Calculated properties

Compound & Space group & System & Functional & Result \\
\hline
Rb$_{2}$NaRh$_{3}$F$_{12}$ & No. 166 & - & DFT-r2SCAN & mean Bader basin volume (Rb) 30.3 Å³; mean Bader basin volume (Na) 7.8 Å³; mean Bader basin volume (Rh) 12.2 Å³; mean Bader basin volume (F) 15.0 Å³ \\
SrSn$_{2}$F$_{11}$ & No. 65 & - & DFT-r2SCAN & net spin moment (with spin-orbit coupling) 1.00 μB per formula unit \\
durangite (NaAl(AsO$_{4}$)F) & - & - & DFT-r2SCAN & bulk modulus 106 GPa \\
Sc2ZrN3 & Immm & - & DFT-r2SCAN & resistivity times mean free path along worst axis 15.4 ×10⁻¹⁶ Ω m² \\
Sc$_{3}$TaFe$_{8}$ & No. 156 & - & DFT-r2SCAN & states at the Fermi level 0.31 per eV per atom \\
Y$_{2}$Ir$_{3}$Ga & No. 194 & - & DFT-r2SCAN & bulk modulus 176 GPa \\
BaNiZn$_{3}$ & No. 63 & - & DFT-r2SCAN & interband ε2 (3 eV) 11; interband ε2 (5 eV) 4.5 \\
La$_{2}$IrIn$_{8}$ & No. 123 & - & DFT-r2SCAN & resistivity times mean free path along worst axis 35.4 ×10⁻¹⁶ Ω m² \\
C$_{14}$H$_{19}$N$_{2}$O$_{2}$ & No. 9 & - & r²SCAN+rVV10 & nearest neighbours (H–N) 1.02 Å; nearest neighbours (C–H) 1.08 Å; nearest neighbours (C–O) 1.23 Å; nearest neighbours (O–N) 1.27 Å; nearest neighbours (C–N) 1.36 Å; nearest neighbours (C–C) 1.39 Å \\
TaVMo$_{2}$B$_{4}$ & No. 38 & - & DFT-r2SCAN & states at the Fermi level per eV per atom of its element (Ta 5d) 0.47; states at the Fermi level per eV per atom of its element (V 3d) 1.28; states at the Fermi level per eV per atom of its element (Mo 4d) 0.66; states at the Fermi level per eV per atom of its element (B 2p) 0.092 \\
Cs$_{2}$RbHgH$_{5}$ & No. 140 & - & DFT-HSE06 & theoretical band gap 3.6 eV \\
HfTaMo & No. 107 & - & DFT-r2SCAN & states at the Fermi level 1.23 per eV per atom \\
Ti$_{7}$Nb$_{3}$ & No. 71 & - & DFT-r2SCAN & volume 17 Å³ per atom \\
AgCuInCl$_{6}$ & No. 5 & - & DFT-r2SCAN & net moment 0.1 μB per atom \\
Cs$_{2}$MnSnSe$_{4}$ & No. 70 & Mössbauer hyperfine parameters of 119Sn & r²SCAN+rVV10 & isomer shift against CaSnO3 or SnO2 (Sn) 1.47 mm/s; quadrupole splitting (Sn) 0.12 mm/s; field gradient Vzz (Sn) -1.35 ×10²¹ V/m²; field gradient's asymmetry (Sn) 0.74 \\
ScHfSn4 & Amm2 & - & DFT-r2SCAN & absorption of a small sphere in water (400 to 700 nm) 12 μm²/μm³; absorption of a small sphere in water (700 to 1350 nm) 4.0 μm²/μm³ \\
Ta$_{3}$BC$_{2}$ & No. 139 & - & DFT-r2SCAN & states at the Fermi level per eV per atom of its element (Ta 5d) 0.40; states at the Fermi level per eV per atom of its element (B 2p) 0.16; states at the Fermi level per eV per atom of its element (C 2p) 0.18 \\
C$_{12}$H$_{14}$Fe$_{2}$N$_{4}$O$_{4}$S$_{2}$ & No. 2 & - & r²SCAN+rVV10 & energy above hull 306 meV/atom; cohesive energy 4.72 eV/atom; density 1.87 g/cm³ \\
YScAuZn & F-43m & - & DFT-r2SCAN & theoretical band gap 0.0 eV \\
2H-CuScO$_{2}$ & No. 194 & - & GW (G0W0 from r²SCAN) & quasiparticle weight at valence top 0.68; quasiparticle weight at conduction bottom 0.78 \\
Mo$_{4}$GaSnC$_{2}$ & No. 187 & - & DFT-r2SCAN & states at Fermi level with spin-orbit coupling 0.59 per eV per atom \\
C12H8Br2N4Ni & Pnnm & - & r²SCAN+rVV10 & mean Bader basin volume (Ni) 10.4 Å³; mean Bader basin volume (C) 10.6 Å³; mean Bader basin volume (N) 18.3 Å³; mean Bader basin volume (H) 5.7 Å³; mean Bader basin volume (Br) 32.3 Å³ \\
Rb$_{2}$NaIrH$_{6}$ & No. 225 & - & DFT-r2SCAN & energy of formation -0.4 eV per atom \\
SrCu$_{3}$Ge$_{2}$ & No. 12 & - & DFT-r2SCAN & mean Bader charge (Sr) 1.37 e; mean Bader charge (Cu) -0.09 e; mean Bader charge (Ge) -0.54 e \\